DFT results

At the HSE06 on r2SCAN geometries level, an O atom (bonded to 3 Ga; 3.39 Å from the defect) at interstitial H (charge -1; as a hydroxyl; nearest metals Ga at 2.4 Å, Ga at 2.5 Å, Ga at 2.7 Å, Ga at 2.7 Å and Ga at 2.8 Å) in amorphous Ga2O3 (remark: such values missed their lab check; a learned potential made the glass; metals trap two of the electrons) shows a C_Q (e²qQ/h) of ¹⁷O of 4.12 MHz.

At the HSE06 on r2SCAN geometries level, an In atom (bonded to 5 O; 2.28 Å from the defect) at an O vacancy (charge 0; the missing O was bonded to 2 In, 1 Ga and 1 Zn; nearest metals Zn at 1.4 Å, In at 1.8 Å, In at 2.3 Å, Ga at 2.7 Å and Ga at 3.8 Å) in a-InGaZnO (In:Ga:Zn = 2:3:1) (remark: such values missed their lab check, which had only other elements; a learned potential made the glass) shows a ¹¹⁵In quadrupolar coupling constant C_Q of 218 MHz.

At the rev-vdW-DF2//r2SCAN+rVV10 level, the etch reaction GaF3(s) + 2 CH3CN(g) → GaF3(CH3CN)2(g) of bulk crystalline GaF3 (R-3c) (remark: only r2SCAN+rVV10 has a lab check's verdict) shows an overall reaction energy, normalized per atom removed of 0.78 eV.

According to r2SCAN+rVV10, the reaction CH3* + H* → CH2* + H2(g) (elimination from an adsorbed fragment; the group's H leaves with the other site's H) at two bonded surface atoms (Si-CH3 and C-H) on 4H-SiC(11-20) (rest of the surface covered with H) (slab area 1.07 nm² per cell) (remark: the path's product lies well above the lowest) has a ΔZPE (reactants → separated products) of -0.40 eV.

According to r2SCAN meta-GGA, a Zn atom (bonded to 4 O; 3.44 Å from the defect) at interstitial H (charge -1; as H on metal; nearest metals Zn at 1.6 Å, Zn at 1.8 Å, Zn at 2.5 Å, In at 2.9 Å and Zn at 3.3 Å) in a-In-Zn-O (cation ratio In:Zn = 1:2) (remark: not checked against measurements; a learned potential made the glass; usually not the lowest form at this charge; without the cell's charged background, about 0.2 eV higher per unit of positive charge; with the core hole its sign may differ) has an initial-state Zn 1s core-level binding energy shift relative to the Zn average in the defect-free film of -0.09 eV and an initial-state ΔBE(Zn 1s) vs. the same atom without the defect of 0.09 eV.

At the HSE06 ΔSCF on r2SCAN+rVV10 geometries level, an N atom (bonded to N and C) of intact adsorbed benzotriazole on TiO2(101) (anatase, clean surface) (surface coverage 0.86 nm⁻²) (remark: its lab check passed, but had no case like this) shows a N 1s binding energy (referenced to the vacuum level of the adsorbate-free surface, calibrated to one measured line) of 405.17 eV.

At the r2SCAN meta-GGA level, a Zn atom (bonded to 4 O; 3.54 Å from the defect) at interstitial H (charge +1; as a hydroxyl; nearest metals Zn at 2.4 Å, In at 2.5 Å, Zn at 2.5 Å, In at 2.6 Å and Zn at 3.0 Å) in a-In-Zn-O (cation ratio In:Zn = 1:3) (remark: not checked against measurements; a learned potential made the glass; without the cell's charged background, about 0.2 eV higher per unit of positive charge; with the core hole its sign may differ) shows an initial-state Zn 1s core-level binding energy shift relative to the Zn average in the defect-free film of 0.27 eV and an initial-state ΔBE(Zn 1s) vs. the same atom without the defect of -0.01 eV.

At the PBEsol ΔSCF on HSE06 geometries level, an Al atom (bonded to 4 O at 1.75 to 1.94 Å and 1 Al at 2.67 Å; 2.7 Å from the defect's centre; 5.3 Å into the amorphous Al2O3 from the interface) at an O vacancy (charge -2; 5.2 Å into the amorphous Al2O3 from the interface) in a stack of amorphous Al2O3 on an amorphous SiO2 substrate (remark: atoms' shifts narrowly missed their lab check; one small model of the interface; the frozen core made Al's shifts 12% off in test molecules) shows an aluminum 2p binding energy minus its average over the interior of the amorphous Al2O3 lacking the defect of -1.48 eV, an aluminum 2p chemical shift excluding final-state screening, referred to the average photoemission line inside the amorphous Al2O3 film without the defect of -0.82 eV and an Al 2p final-state shift, referenced to the mean peak position in the interior of the pristine amorphous Al2O3 of -0.66 eV.

At the PBEsol ΔSCF on r2SCAN+rVV10 geometries level, a C atom (bonded to 3 H and N; C-N 1.47 Å; one of 9 alike) of intact adsorbed Ta(NMe2)5 on bare (0001)-oriented β-Si3N4 surface (surface coverage 0.67 nm⁻²) (remark: not checked against measurements; the surface is metastable, as it has a lower form; at best metastable, as a reacted form is lower) shows a C 1s core-level shift referenced to C with 3 H neighbours and one N neighbour in Ta(NMe2)5 vapour of 0.96 eV.

At the HSE06 on r2SCAN+rVV10 geometries level, scandium- and chlorine-doped ZrO2 in the nonpolar Pbcn o-phase (6.25% of cation sites and 3.12% of anion sites, respectively) (zero stress, one Zr30Sc2O62Cl2 special quasirandom structure (SQS)) (remark: not checked against measurements) shows a theoretical bandgap energy (counting any defect levels) of 5.84 eV.

At the r2SCAN with HSE06 band edges level, an As interstitial defect (As_i) in zircon-type ZrSiO4 (remark: a lower state may be missing; the host's gap may be too narrow) shows a (+/-) transition level above the valence band of 3.97 eV, a (+/-) transition level below the conduction band of 2.48 eV, a (-/3-) transition level above the valence band of 5.03 eV and a (-/3-) transition level below the conduction band of 1.42 eV.

At the ωB97M-V//r2SCAN+rVV10 level, the reaction O-H* + Ti(NMe2)4 → O-Ti(NMe2)3* + HNMe2 (first ligand exchange) on GaAs(110), with one OH on each top Ga and one H on each top As (1.35 nm² cell) (remark: not checked against measurements) shows an E_ads of the unreacted molecule (negative = bound) of -1.03 eV, an E_rxn (separated products vs. separated reactants) of -1.35 eV, a reaction energy at the most stable site found, from separated reactants to separated products of -1.85 eV, a product-complex energy relative to the separated reactants (products adsorbed, not yet desorbed) of -1.54 eV and a ΔE_des of the gaseous product of 0.19 eV.

At the r2SCAN on HSE06 geometries level, Zn replacing Ga adjacent to a F interstitial defect (Zn_Ga–F_i) in wurtzite GaN (charge -1, spin 1/2, about Cs symmetry, nucleus: N with 3 Ga at 1.89 to 1.94 Å, with the most spin) (remark: in a test radical the isotropic part was over 25% off the all-electron value) shows a ¹⁴N isotropic hyperfine coupling constant of 58.7 MHz and a dipolar hyperfine coupling T of ¹⁴N (A∥ = A_iso + 2T) of 38.6 MHz.

At the harmonic transition-state theory on optB88-vdW//rev-vdW-DF2 level, the reaction AlH3(N(CH3)3)* → AlH2(N(CH3)3)* + H* on Al/Rh-terminated RhAl(110) precovered with 15.8 Rh per nm² (1.01 nm² cell) (remark: the same calculation in rev-vdW-DF2 missed its lab check on clean surfaces' barriers; an adsorbed state may be short-lived; it may split as it lands; may be too fast, as any rise to the separated fragments isn't counted) shows a 200 °C forward rate constant, log10(k/s⁻¹) of 12.7, a 300 °C forward rate constant, log10(k/s⁻¹) of 12.8 and a 400 °C forward rate constant, log10(k/s⁻¹) of 12.8.

At the RPBE//rev-vdW-DF2 level, the reaction TaCp2N* → TaCpN* + (Cp)* on N-terminated ε-TaN(10-11) (remark: an adsorbate's ring lies on the surface, and has nearly left its metal) shows an E_TS − E_IS, with the adsorbed reactant as initial state of 0.17 eV.

At the r2SCAN on HSE06 geometries level, Nb on Zr's site next to Sr on Zr's site in monoclinic ZrO2 (P21/c) (charge 0, spin 1/2, about C1 symmetry, nucleus: O with 2 Zr at 2.04 to 2.10 Å, 1 O at 2.09 Å and 1 Sr at 2.38 Å, with the most spin) (remark: this charge is never the stable one) shows a nuclear quadrupole coupling constant of ¹⁷O of -7.97 MHz and an atomic spin population (Voronoi partitioning) of 0.512 electrons.